{"formula": "Zn replacing Hf near the interface of an amorphous HfO2 layer on amorphous In3GaZn2O8", "case": "site in the amorphous HfO2 film, 1.7 Å off interface 2, CN = 6 (O)", "xc": "HISS", "remark": "one site in one model; involves a charge at which the stack's own anions bond to each other; not converged with the cell's size; the same calculation in HSE06 missed its lab check", "(+2/0) charge transition level above the VBM of amorphous In3GaZn2O8 [eV]": 1.80, "(0/-2) charge transition level above the VBM of amorphous In3GaZn2O8 [eV]": 2.26}